compound	symmetry	case	method	surface energy [J/m²]
ordered Li$_{2}$Hg$_{0.25}$Cd$_{0.75}$Cl$_{4}$	C2/m, no. 12	(001) slab	r²SCAN+rVV10	0.14
Ba$_{2}$InN	P2$_{1}$/m, no. 11	(10$\bar{1}$) slab	r²SCAN+rVV10	0.43
ZrCuGa	P6$_{3}$/mmc, no. 194	(10$\bar{1}$2) slab	DFT (r2SCAN)	1.55
Zn$_{2}$NI	Pnma, no. 62	(101) slab	r²SCAN+rVV10	0.76
ZrW$_{2}$	Fd$\bar{3}$m, no. 227	(110) slab	DFT (PBE)	2.97
ytterbium dicarbide	I4/mmm, no. 139	(110) slab	r²SCAN+rVV10	0.87
CaSn$_{3}$	Pm$\bar{3}$m, no. 221	(211) slab	r²SCAN+rVV10	0.69
ThPtSi	I4$_{1}$md, no. 109	(112) slab	r²SCAN+rVV10	1.56